Computed values

Within LAK on r2SCAN geometries, a Ga atom (bonded to 4 O; 3.57 Å from the defect) at an O vacancy holding one H (charge +1; as H on metal; the missing O was bonded to 2 Ga and 1 Zn; nearest metals Ga at 1.8 Å, Ga at 1.8 Å, Zn at 2.6 Å, Zn at 3.2 Å and Ga at 3.4 Å) in amorphous In-Ga-Zn oxide (In:Ga:Zn = 1:3:6) (remark: such values missed their lab check; a learned potential made the glass) is found to have a gallium-71 quadrupolar coupling C_Q of 18.1 MHz. A Ga atom (bonded to 4 O; 2.89 Å from the defect) at an O vacancy holding one H (charge -1; as H on metal; the missing O was bonded to 1 Ga and 3 Zn; nearest metals Zn at 1.6 Å, Zn at 1.8 Å, Ga at 1.9 Å, Zn at 2.0 Å and In at 3.4 Å) in amorphous form of InGaZnO4 was studied in r²SCAN (remark: such values missed their lab check; a learned potential made the glass; metals trap two of the electrons, and in HSE06 such forms are almost never as stable as charge +1), where its gallium-71 quadrupolar coupling C_Q equals 16.7 MHz and its EFG asymmetry parameter η equals 0.67. Within LAK on r2SCAN geometries, a Ga atom (with a share of the trapped electrons; neighbours O at 1.87, 1.91 and 1.91 Å; nearest metal Ga at 2.49 Å; 1.65 Å from the defect) at an O vacancy holding one H (charge -1; as H on metal; the missing O was bonded to 3 Ga; nearest metals Ga at 1.4 Å, Ga at 1.7 Å, Ga at 2.1 Å, Ga at 3.1 Å and Ga at 3.5 Å) in amorphous form of Ga2O3 (remark: such values missed their lab check; a learned potential made the glass; metals trap two of the electrons) is found to have a gallium-71 quadrupolar coupling C_Q of -11.8 MHz and an EFG asymmetry parameter η of 0.31. Within HSE06 on r2SCAN geometries, a Ga atom (bonded to 4 O; to 5 O without the defect; 2.40 Å from the defect) at an O vacancy (charge 0; the missing O was bonded to 1 In and 2 Ga; nearest metals Ga at 1.7 Å, In at 1.8 Å, Ga at 2.4 Å, Ga at 3.4 Å and Ga at 3.4 Å) in amorphous oxide of In and Ga in the atomic ratio 1:2 (remark: such values missed their lab check; a learned potential made the glass; it may ionize in a larger cell; the sign means little, as η is near 1) is found to have a gallium-71 quadrupolar coupling C_Q of -24.9 MHz. Within r²SCAN, a Ga atom (bonded to 4 O; 3.72 Å from the defect) at interstitial H (charge -1; as H on metal; nearest metals In at 1.8 Å, In at 2.2 Å, Zn at 2.8 Å, In at 3.2 Å and Ga at 3.4 Å) in amorphous indium gallium zinc oxide with an atomic ratio of In:Ga:Zn = 3:2:1 (remark: such values missed their lab check; a learned potential made the glass; usually not the lowest form at this charge) is found to have a gallium-71 quadrupolar coupling C_Q of 13.8 MHz and an EFG asymmetry parameter η of 0.41. A Ga atom (neighbours O at 1.83, 1.84, 1.87 and 1.89 Å; nearest metal Zn at 3.08 Å; 1.97 Å from the defect) at an O vacancy (charge +2; the missing O was bonded to 1 Ga and 2 Zn; nearest metals Zn at 2.0 Å, Ga at 2.0 Å, Zn at 2.2 Å, Ga at 3.2 Å and Zn at 3.2 Å) in amorphous oxide of Ga and Zn in the atomic ratio 1:2 was studied in LAK on r2SCAN geometries (remark: such values missed their lab check; a learned potential made the glass; includes a lasting rearrangement of the glass), where its gallium-71 quadrupolar coupling C_Q equals -13.4 MHz and its EFG asymmetry parameter η equals 0.79. A Ga atom (neighbours O at 1.80, 1.83 and 1.91 Å; H at 1.68 Å; nearest metal Ga at 2.71 Å; 1.68 Å from the defect) at an O vacancy holding one H (charge +1; as H on metal; the missing O was bonded to 3 Ga; nearest metals Ga at 1.6 Å, Ga at 2.2 Å, Ga at 2.7 Å, Zn at 3.2 Å and Ga at 3.5 Å) in amorphous oxide of Ga and Zn in the atomic ratio 2:1 was studied in r²SCAN (remark: such values missed their lab check; a learned potential made the glass; the sign means little, as η is near 1), where its gallium-71 quadrupolar coupling C_Q equals -17.8 MHz and its EFG asymmetry parameter η equals 0.96. Within HSE06 on r2SCAN geometries, a Ga atom (bonded to 4 O; 3.97 Å from the defect) (the lower in coupling of 2 such) at an O vacancy with one H 4.2 Å away (charge -1; as H on metal; the missing O was bonded to 4 Zn; the metals nearest to the vacant site are Zn at 1.5 Å, Zn at 1.7 Å, In at 2.1 Å, Zn at 2.7 Å and Zn at 3.3 Å) in amorphous In-Ga-Zn oxide (In:Ga:Zn = 1:1:4) (remark: such values missed their lab check; a learned potential made the glass; it may ionize in a larger cell; metals trap two of the electrons, and in HSE06 such forms are almost never as stable as charge +1) is found to have a gallium-71 quadrupolar coupling C_Q of 9.5 MHz. A Ga atom (bonded to 4 O at 1.81 to 1.90 Å) in amorphous oxide of In and Ga in the atomic ratio 1:5 (sample 5, generated by quenching, no defect introduced) was studied in LAK on r2SCAN geometries (remark: such values missed their lab check; a learned potential made the glass), where its gallium-71 quadrupolar coupling C_Q equals -10.1 MHz. A Ga atom (bonded to 5 O at 1.88 to 2.01 Å) in amorphous In-Ga-Zn oxide (In:Ga:Zn = 2:3:1) (defect-free, quenched sample 8) was studied in r2SCAN with semicore states (remark: such values missed their lab check; a learned potential made the glass; the sign means little, as η is near 1), where its gallium-71 quadrupolar coupling C_Q equals 10.9 MHz. Within LAK on r2SCAN geometries, a Ga atom (bonded to 4 O at 1.79 to 1.88 Å) in amorphous Ga-Zn oxide (Ga:Zn = 1:1) (defect-free, quenched sample 6) (remark: such values missed their lab check; a learned potential made the glass) is found to have a gallium-71 quadrupolar coupling C_Q of -19.7 MHz. Within LAK on r2SCAN geometries, a Ga atom (bonded to 5 O at 1.87 to 2.11 Å) in amorphous oxide of In and Ga in the atomic ratio 1:1 (sample 7, generated by quenching, no defect introduced) (remark: such values missed their lab check; a learned potential made the glass) is found to have a gallium-71 quadrupolar coupling C_Q of -28.4 MHz. A Ga atom (bonded to 4 O; 3.65 Å from the defect) at an O vacancy (charge +2; the missing O was bonded to 1 In, 1 Ga and 1 Zn; nearest metals Zn at 2.5 Å, In at 2.8 Å, Ga at 2.9 Å, Ga at 3.2 Å and Zn at 3.3 Å) in amorphous In-Ga-Zn oxide (In:Ga:Zn = 1:2:1) was studied in LAK on r2SCAN geometries (remark: such values missed their lab check; a learned potential made the glass; the sign means little, as η is near 1), where its gallium-71 quadrupolar coupling C_Q equals 25.6 MHz. Within HSE06 on r2SCAN geometries, a Ga atom (bonded to 6 O; 4.00 Å from the defect) at an O vacancy (charge +2; the missing O was bonded to 3 Ga; nearest metals Ga at 2.4 Å, Ga at 2.7 Å, Ga at 2.9 Å, Ga at 3.3 Å and Ga at 3.5 Å) in amorphous indium gallium zinc oxide with an atomic ratio of In:Ga:Zn = 1:4:1 (remark: such values missed their lab check; a learned potential made the glass) is found to have a gallium-71 quadrupolar coupling C_Q of -22.5 MHz. Within LAK on r2SCAN geometries, a Ga atom (with a share of the trapped electrons; neighbours O at 1.88, 1.94 and 1.95 Å; nearest metal In at 2.73 Å; 1.62 Å from the defect) at an O vacancy holding one H (charge -1; as H on metal; the missing O was bonded to 2 In and 1 Ga; nearest metals Ga at 1.6 Å, In at 1.9 Å, In at 2.4 Å, In at 3.1 Å and Ga at 3.1 Å) in amorphous oxide of In and Ga in the atomic ratio 2:1 (remark: such values missed their lab check; a learned potential made the glass; metals trap two of the electrons, and in HSE06 such forms are almost never as stable as charge +1) is found to have a gallium-71 quadrupolar coupling C_Q of -24.3 MHz and an EFG asymmetry parameter η of 0.16. Within r²SCAN, a Ga atom (bonded to 4 O; to 5 O without the defect; 3.08 Å from the defect) at interstitial H (charge +1; as a hydroxyl; nearest metals Zn at 2.4 Å, Ga at 2.4 Å, In at 2.4 Å, Zn at 2.6 Å and In at 2.7 Å) in amorphous In-Ga-Zn oxide (In:Ga:Zn = 2:1:3) (remark: such values missed their lab check; a learned potential made the glass; includes a lasting rearrangement of the glass) is found to have a gallium-71 quadrupolar coupling C_Q of 15.2 MHz and an EFG asymmetry parameter η of 0.28.